Computed values

TaN (100) [Fm-3m] with an ErMg (100) [Pm-3m] overlayer, coincidence cell 2; r²SCAN+rVV10; work of separation 2.59 J m⁻²; shortest nearest-neighbor distance across the interface 2.14 Å; Φ(ErMg) − Φ(TaN) -0.0345 eV
Au(111) on HfO2(001) (baddeleyite structure); r²SCAN+rVV10 (remark: this method failed a lab check: a work of adhesion's change between two substrates); work of separation 0.830 J m⁻²; effective work of adhesion min(W_sep, 2γ_metal) 0.827 J m⁻²; Young's contact angle 109 °
BN (110) [F-43m] with a V (110) [Im-3m] overlayer; r²SCAN+rVV10 (remark: this method failed a lab check: work of separation); work of separation 4.04 J m⁻²
Zn2SnO4 (001) [Imma] [spinel (100)] with an Au (100) [Fm-3m] overlayer, coincidence cell 2; r²SCAN+rVV10 (remark: this method failed a lab check: work of separation); work of separation 1.24 J m⁻²
Bi (0001) [R-3m] with a Ti3Al (0001) [P63/mmc] overlayer; r²SCAN+rVV10; work of separation 1.54 J m⁻²; shortest nearest-neighbor distance across the interface 2.78 Å; Φ(Ti3Al) − Φ(Bi) 0.00649 eV
TiSi2 (010) [Fddd] with a Mo (110) [Im-3m] overlayer, coincidence cell 2; r²SCAN+rVV10; work of separation 4.19 J m⁻²; shortest nearest-neighbor distance across the interface 2.44 Å; Φ(Mo) − Φ(TiSi2) 0.172 eV
Fd-3m MgIn2S4(100) on Fm-3m BaSe(100); r²SCAN+rVV10; work of separation 0.450 J m⁻²; shortest nearest-neighbor distance across the interface 2.63 Å; interfacial dipole 1.94 eV
BaTe3 (001) [P-421m] with an YSF (10-10) [P63/mmc] overlayer; r²SCAN+rVV10; work of separation 0.399 J m⁻²; shortest nearest-neighbor distance across the interface 2.60 Å; interfacial dipole -0.193 eV
R-3m RbHoSe2(0001) on Fm-3m SrF2(111); r²SCAN+rVV10; work of separation 0.214 J m⁻²; shortest nearest-neighbor distance across the interface 3.06 Å; interfacial dipole -0.480 eV
F-43m GaAs(110) on P21/c Pb2O3(100); r²SCAN+rVV10; work of separation 1.06 J m⁻²; shortest nearest-neighbor distance across the interface 1.75 Å; interfacial dipole -0.166 eV
TiRu (110) [Pm-3m] with a Nb2AlC (0001) [P63/mmc] overlayer; r²SCAN+rVV10; work of separation 5.23 J m⁻²; shortest nearest-neighbor distance across the interface 2.67 Å; Φ(Nb2AlC) − Φ(TiRu) 0.216 eV
P4/nmm PrSF(001) on Fd-3m Ge(100), fit 2; r²SCAN+rVV10; work of separation 0.917 J m⁻²; shortest nearest-neighbor distance across the interface 2.42 Å; interfacial dipole 0.0204 eV
W2C (010) [Pbcn] with a TaSi2 (10-11) [P6422] overlayer; r²SCAN+rVV10; work of separation 4.35 J m⁻²; shortest nearest-neighbor distance across the interface 1.96 Å; Φ(TaSi2) − Φ(W2C) -0.113 eV
CuInS2 (101) [I-42d] with a ZnTe (110) [F-43m] overlayer; r²SCAN+rVV10; work of separation 0.623 J m⁻²; shortest nearest-neighbor distance across the interface 2.32 Å; interfacial dipole -0.367 eV
Ga2Te5 (121) [I4/m] with a CuBr (110) [F-43m] overlayer, coincidence cell 3; r²SCAN+rVV10; work of separation 0.291 J m⁻²; shortest nearest-neighbor distance across the interface 2.50 Å; interfacial dipole 0.317 eV
CaSe (100) [Fm-3m] with a LuVO4 (110) [I41/amd] overlayer; r²SCAN+rVV10; work of separation 0.516 J m⁻²; shortest nearest-neighbor distance across the interface 2.35 Å; interfacial dipole 0.339 eV